Calculated properties

An O atom (bonded to 1 In, 1 Ga and 1 Zn; 2.74 Å from the defect) at an O vacancy (charge 0; the missing O was bonded to 1 In, 1 Ga and 2 Zn; nearest metals Ga at 1.6 Å, Zn at 1.9 Å, Zn at 2.5 Å, In at 2.5 Å and Ga at 3.5 Å) in amorphous InGaZnO4 generated with a cooling rate of 3 K/ps was studied in LAK on r2SCAN geometries (remark: such values missed their lab check; a learned potential made the glass), where its quadrupole coupling C_Q of ¹⁷O equals 5.73 MHz.